DFT (PBEsol) gives zincblende MgS a computed bandgap of 3.32 eV. GAM predicts that CdPb3Sn2S6 (Pm, monoclinic) (under 3 GPa) has a computed bandgap of 0.60 eV. HSE06+D3(BJ) gives 1T-VTe2 ((0001)-plane biaxial strain: -4.5%) a computed bandgap of 0.00 eV. DFT-LDA gives Ba2LaBiO6 (R-3, rhombohedral) a computed bandgap of 2.35 eV. In experiments on Ba2LaBiO6 (phase not stated), the optical gap is 1.77 eV (powder, diffuse reflectance). HSE06 hybrid DFT predicts that TaV2Ir3Rh3Zn3 (Imm2, orthorhombic) has a computed bandgap of 0.00 eV. r2SCAN meta-GGA predicts that Y2Ag3 (I4/mmm) (on the lattice of Sc2Ag3) has a computed bandgap of 0.00 eV. r2SCAN+rVV10 predicts that SnGeSb2Te5 (R3m) has a computed bandgap of 0.00 eV. r2SCAN meta-GGA gives BaCu2Al (R-3m, rhombohedral) (+1.5% [0001] uniaxial strain) a computed bandgap of 0.00 eV. HSE12 predicts that ZrAuAl (F-43m, cubic) ((001)-plane biaxial strain: +2%) has a computed bandgap of 0.84 eV. DSH gives Al2In3Ga3N8 (P3m1) a computed bandgap of 1.67 eV. HISS gives wurtzite ZnS a computed bandgap of 3.99 eV. When it is measured, the band gap is 3.91 eV (2H, 2 K, gap at Gamma). evGW@r2SCAN predicts that H4GeNCl3 (R3, rhombohedral) (under 2 GPa) has a computed bandgap of 2.79 eV. HISS+SOC predicts that AlZr3 (P-6m2, hexagonal) (constrained to the MgZr3 lattice) has a computed bandgap of 0.00 eV. Experiment gives unstrained AlZr3 (Pm-3m) a band gap of 0 eV (a metal, no gap). B3LYP gives In2Al2GaSb4As (Imm2, orthorhombic) a computed bandgap of 0.95 eV. r2SCAN meta-GGA gives Hg2SnSiBi4 (I-4, tetragonal) a computed bandgap of 0.00 eV. DFT (PBEsol) gives AuSbTe (C2/c) a computed bandgap of 0.00 eV. MGGAC gives ScZnAsO (R-3m, rhombohedral) (constrained to the YZnAsO lattice) a computed bandgap of 0.60 eV. M08-HX predicts that Li2InAlSeS3 (P1, triclinic) has a computed bandgap of 5.96 eV. DFT-LDA gives NbMo3 (P4/mmm, tetragonal) a computed bandgap of 0.00 eV. HSE06 hybrid DFT gives KScSe2 (P-3m1, trigonal) a computed bandgap of 2.40 eV. RS-DDH predicts that Al2CO (P-4m2, tetragonal) has a computed bandgap of 2.20 eV. HSE06 hybrid DFT gives Mg2Cd3Se5 (R-3m, rhombohedral) a computed bandgap of 0.94 eV. HSE06 hybrid DFT predicts that GeS2 (Fdd2, orthorhombic) has a computed bandgap of 3.65 eV. When GeS2 (amorphous) is measured, the optical gap is 3.07 eV (298 K, Tauc gap). DD-r2SCANH predicts that LiCd2AlSe4 (I-4, tetragonal) (under 2 GPa) has a computed bandgap of 3.37 eV.